Calculated properties

monoclinic hafnium oxide in P21/c, interstitial B (B_i), charge +1, atom: O with 1 B at 1.41 Å and 3 Hf at 2.15 to 2.30 Å, 1.4 Å from the defect | HSE06 ΔSCF on r²SCAN geometries (remark: such values missed their lab check) | core-level O 1s binding-energy shift (relative to the same site in the perfect crystal) 2.11 eV | core-level O 1s binding-energy shift (relative to the mean over O's sites in the perfect crystal) 1.85 eV
glassy InGaZnO4, O atom (neighbours Ga at 1.87 Å (which has 4 O), Zn at 1.90 Å (4 O), In at 2.10 Å (5 O)), pristine, quenched model 2 | r²SCAN ΔSCF (remark: not checked against measurements; a learned potential made the glass) | core-level O 1s binding-energy shift (relative to its element's mean in the defect-free film) -0.05 eV
α-quartz SiO2 in P3221, F on O's site next to Sn on Si's site, charge +1, atom: O with 1 Si at 1.63 Å and 1 Sn at 1.91 Å, 1.8 Å from the defect | HSE06 ΔSCF on r²SCAN geometries (remark: such values missed their lab check) | core-level O 1s binding-energy shift (relative to the perfect crystal) 0.60 eV
clean (110)-oriented RuAl surface, O atom (in C10H9Co2O4; bonded to C, and to Ru of the surface) of reacted dicobalt hexacarbonyl tert-butylacetylene (split into C10H9Co2O4 (on Al and Ru), 2 × CO (on Ru) and H (on Ru)), surface coverage 1.00 nm⁻² | r²SCAN ΔSCF on r²SCAN+rVV10 geometries (remark: not checked against measurements; other products may be lower) | core-level O 1s binding-energy shift (relative to O bonded to C in gaseous CCTBA, after adding the adsorbate-free surface's work function) -3.94 eV | initial-state part of the O 1s shift (relative to O bonded to C in gaseous CCTBA, after adding the adsorbate-free surface's work function) -0.96 eV | final-state (screening) part of the O 1s shift (relative to O bonded to C in gaseous CCTBA, after adding the adsorbate-free surface's work function) -2.98 eV